Calculated properties

At the HSE06 hybrid DFT level, Bi6Cu2SiGeSe14 in P3 (remark: doubtful: it includes the strain energy of another functional's geometry) shows an alloy formation enthalpy from the P63 parent compounds Bi3CuSiSe7 and Bi3CuGeSe7 of 0.163 meV per atom. At the r2SCAN meta-GGA level, As substituting for S in Be2STe in I-42d (1 in 8) shows a lattice constant a of 5.255 angstrom, a unit-cell edge length c of 10.67 angstrom, a ⟨d⟩ from the doped site to its 4 NNs of 2.247 angstrom and a volumetric strain based on volume per atom of 0.932 %. According to r2SCAN meta-GGA, the (010) surface of CeRuSn in C2/m (4.8 Å film) has a surface formation energy of 1.1 J m-2. At the DFT (PBEsol) level, a Cd-for-Pd substitution (next to 5 Pd and 5 Ti) in Ti3Pd5 in P4/mmm (with 10% cadmium) shows a density of electronic states g(E) within roughly 0.4 eV on either side of the Fermi level of 0.810 states/eV per atom. At the SCAN level, MnRuBi2P2 in Pm (remark: doubtful: it includes the strain energy of another functional's geometry) shows an alloy formation enthalpy from the P2/m parent compounds MnRuP4 and MnRuBi4 of 91.15 meV per atom. According to DFT-LDA, Sb substituting for Sn (site 1 of 2) in Pb2Sn4S3Se3 in P2/m (1 in 8) (remark: doubtful: it includes the strain energy of another functional's geometry) has a substitutional energy of 1.0 eV. At the r2SCAN meta-GGA level, a Ti-for-Mo substitution (next to 4 Mo and 4 Nb) in Nb7Mo5 in Cmmm (1 of 10 replaced) shows a density of electronic states g(E) within roughly 0.4 eV on either side of the Fermi level of 0.930 states/eV per atom. According to DFT (PBEsol), EuMg2Si2 in Fmmm has a V/N of 21 A^3/atom. At the rVV10 level, Nb2WMoSe8 in P-6m2 shows a density of electronic states g(E) within roughly 0.4 eV on either side of the Fermi level of 0.441 states/eV per atom. At the r2SCAN meta-GGA level, neutral antisite Mg on the Ca sublattice (4-fold site) in Ca4MgAg in P4/mmm (supercell of 24 atoms) shows a density of electronic states g(E) within roughly 0.4 eV on either side of the Fermi level of 0.823 states/eV per atom. According to HSE06 hybrid DFT, a Cu-for-Ni substitution (next to 6 Au and 6 Ni) in Ni7Au2 in P-31m (1 of 21 replaced) has a density of electronic states g(E) within roughly 0.4 eV on either side of the Fermi level of 0.299 states/eV per atom, a spin polarisation near the Fermi level of -41.39 %, a total spin moment ms of the cell of 17.3 μB and a largest on-site spin moment of 0.965 μB. According to HSE06 hybrid DFT, Mg2Au4CuSn (10-10) in R-3m (5.3 Å thick film) (remark: doubtful) has a density of electronic states g(E) within roughly 0.2 eV on either side of the Fermi level of 0.297 states/eV per atom. At the r2SCAN meta-GGA level, the (100) surface of NbPd2 in I4/mmm (5.0 Å film) shows an E_vac − EF of 4.3 eV. At the r2SCAN meta-GGA level, LaIrRhO6 in P312 (remark: not the ground state; doubtful) shows a mean Ir–neighbor distance (6 nearest neighbors) of 1.963 angstrom. According to rVV10, a Cl-for-Se substitution (site 3 of 5) in Hf3Ti2Se10 in P-3m1 (1 of 30 replaced) has a density of electronic states g(E) within roughly 0.4 eV on either side of the Fermi level of 0.323 states/eV per atom. At the PET-OMat-S+D3(BJ) (machine-learned potential) level, P4Se3S3 in P21 (remark: doubtful: it relaxed to a cell whose proportions differ from the given one's by over 8%) shows a GH of 14.10 GPa, a Hill-averaged Young's modulus of 33.63 GPa, a maximum zone-centre vibrational frequency of the computational cell of 467.0 cm^-1, an alloy formation enthalpy from the P21/c parent compounds P2S3 and P2Se3 of 3.897 meV per atom and a Poisson's ratio (Hill) of 0.193. According to r2SCAN meta-GGA, ZrTi4Mn (1 1 0) in C2/m (7.8 Å thick film) has an average nearest-neighbour interatomic distance of 2.436 angstrom, a vertical distance between the film's topmost and bottommost nuclei of 6.162 angstrom and a smallest interatomic separation of 2.214 angstrom. According to r2SCAN+SOC, the (101) surface of Hf3RhCu2 in P4/mmm (9.2 Å film) (remark: doubtful: it includes the strain energy of another functional's geometry) has a surface formation energy of 2.1 J m-2. According to HSE12s, Hf4NbC2N3 (0 1 0) in Cm (9.0 Å thick film) has a density of electronic states g(E) within roughly 0.2 eV on either side of the Fermi level of 0.258 states/eV per atom. According to PET-OMAD-S (machine-learned potential), a neutral vacancy on the Sn sublattice (site 2 of 2) in Pb5Sn3Te8 in Cmmm (32-atom host supercell, chemical potentials taken from the elemental phases) has a defect formation enthalpy ΔHf of 1.2 eV. According to r2SCAN meta-GGA, a Pt-for-Mn substitution (5-fold site) in eta-Mn3N2 (1 of 24 replaced) has a density of electronic states g(E) within roughly 0.4 eV on either side of the Fermi level of 0.272 states/eV per atom, a spin polarisation near the Fermi level of 14.66 %, a total spin moment ms of the cell of 5.083 μB and a largest on-site spin moment of 3.884 μB. According to WC, a Ru-for-Mn substitution (site 2 of 2) in MnP4 in Cc (1 of 8 replaced) has a total spin moment ms of the cell of 1 μB and a largest on-site spin moment of 0.683 μB. According to r2SCAN+rVV10, Pb substituting for Sc (3-fold site) in Sc2Ge3S3Te3 in R3m (1 in 6) has a density of electronic states g(E) within roughly 0.4 eV on either side of the Fermi level of 0.134 states/eV per atom. At the r2SCAN+rVV10 level, the (110) surface of LuTaO4 in C2/m (11.3 Å film) shows an ionisation energy of 6.9 eV. According to r2SCAN meta-GGA, C-type Tm2Si2O7 (1 1 0) (5.3 Å thick film) (remark: not the ground state) has a CBM depth below vacuum of 5.3 eV. At the HISS level, BeHgS2 (0 1 0) in Pmn21 (15.3 Å thick film) shows a theoretical bandgap of 2.5 eV. According to BEEF-vdW, a Pd-for-Pt substitution (site 1 of 2) in D022 VPt3 (1 of 24 replaced) (remark: doubtful: it includes the strain energy of another functional's geometry) has a substitutional energy of 0.1 eV. According to r2SCAN meta-GGA, Ag3ZnIn3 in P63/mmc has a density of electronic states g(E) within roughly 0.4 eV on either side of the Fermi level of 0.333 states/eV per atom. At the DFT (PBEsol) level, a neutral Mg vacancy (site 2 of 2) in Mg2PbMnO6 in R3 (40-atom cell, from the pure elements) shows a defect formation enthalpy ΔHf of 7.3 eV. At the DFT (PBEsol) level, BaLaAu2Sn2 in P-3m1 shows a theoretical bandgap of 0.0 eV. According to SevenNet-0+D3(BJ) (machine-learned potential), RbAlS2 in Ama2 has a V/N of 31 A^3/atom. At the HSE06 hybrid DFT level, N substituting for O (6-fold site) in BaNi2Sn2O7 in I4/mmm (1 in 14) (remark: not the ground state) shows a theoretical largest energy gap near the Fermi level of 1.565 eV, a theoretical HOMO-LUMO gap of 0.000 eV, a total spin moment ms of the cell of 7 μB and a largest on-site spin moment of 1.706 μB.